Simulation summary

## InGaS2, sheet, cell parameters taken from InGaSe2
PBEsol results
remark: doubtful
ionisation energy: 6.20 eV

## Sn2S3Se, sheet, +3% uniaxial strain along a shortest lattice vector
HSE06 results
ionisation energy: 7.00 eV

## WSSe, sheet, -1% equibiaxial in-plane strain
PBE results
remark: doubtful
ionisation energy: 5.79 eV

## Cu2WS2Se2, sheet, -1.6% equibiaxial in-plane strain
PW91 results
remark: doubtful
ionisation energy: 5.44 eV

## Sb2Se3, sheet
LAK results
ionisation energy: 5.71 eV

## NbReS4, sheet, +2.4% equibiaxial in-plane strain
PBEsol results
ionisation energy: 5.65 eV

## WSe2 (tungsten diselenide), sheet
LAK results
ionisation energy: 5.27 eV

## YLuCl6, sheet, +0.75% equibiaxial in-plane strain
HSE06@PBE results
ionisation energy: 9.36 eV

## CdI2, sheet
PBE results
ionisation energy: 6.41 eV

## TlI (thallium(I) iodide), sheet, +1% equibiaxial in-plane strain
r2SCAN results
ionisation energy: 5.57 eV

## HfTi2Se6, sheet, uniaxial ΔL/L0 = +2.4% along the in-plane direction orthogonal to a shortest lattice vector
HSEsol results
remark: doubtful: the step to a band edge, which was taken from another method's bands, may not hold here
ionisation energy: 5.39 eV

## MoSe2 (molybdenum diselenide), sheet, uniaxially strained in-plane by +2.4%, normal to a shortest lattice vector, remaining dimensions unchanged
PBEsol results
ionisation energy: 5.42 eV

## GeBi2S2Te2, sheet
RPBE results
remark: doubtful
ionisation energy: 5.19 eV

## SnSc2Te4, sheet
HSE06 results
ionisation energy: 5.54 eV

## GeSe (germanium selenide), sheet, +1% equibiaxial in-plane strain
HSEsol results
ionisation energy: 4.67 eV

## WS2, sheet, +4.5% uniaxial strain along a shortest lattice vector, other dimensions held
LDA results
ionisation energy: 5.74 eV

## Mo3S5Se, sheet
TPSS results
remark: doubtful
ionisation energy: 5.70 eV

## CuNiO4, sheet, +2% equibiaxial in-plane strain
r2SCAN results
ionisation energy: 8.01 eV

## Ba3SnO4, sheet
HSE06 results
remark: doubtful
ionisation energy: 3.56 eV

## WMoTe4, sheet
HSEsol results
ionisation energy: 5.15 eV

## Ca2ZnCl6, sheet
PBE+D3(BJ) results
ionisation energy: 7.86 eV

## V2O5 (vanadium(V) oxide), sheet, uniaxial ε = -1.2% along the shortest lattice translation
PBE results
ionisation energy: 8.83 eV

## Pb2SSe, sheet, +1% equibiaxial in-plane strain
r2SCAN results
remark: doubtful
ionisation energy: 4.52 eV

## CdAs2SnS6, sheet, cell parameters taken from CdP2SnS6
HSE06 results
ionisation energy: 5.99 eV

## As (arsenic), sheet, uniaxial ΔL/L0 = +1% along the in-plane direction orthogonal to a shortest lattice vector
revTPSS results
ionisation energy: 4.43 eV

## HfPtSe4, sheet
PW91 results
ionisation energy: 5.55 eV

## WMoO6, sheet, -1.5% equibiaxial in-plane strain
LDA results
remark: doubtful
ionisation energy: 8.29 eV

## HfZrSe6, sheet, +1% biaxial strain in its plane
PBE results
remark: doubtful
ionisation energy: 5.18 eV

## Ge2SbAlS5, sheet
PBE results
remark: doubtful
ionisation energy: 4.83 eV

## InSbSeTe2, sheet, on the lattice of BiSbSeTe2
PBEsol results
remark: doubtful
ionisation energy: 5.51 eV

## P2Te2Se, sheet
LDA results
ionisation energy: 4.62 eV

## ZnGa2S4 (zinc thiogallate), sheet
PBE results
ionisation energy: 5.32 eV